First-principles data

gas-phase dissociation AsH2(NMe2) → AsH(NMe2) + H by CCSD(T)//ωB97X-D3(BJ) (remark: not checked against measurements) => bond strength (BDE, 0 K) 2.87 eV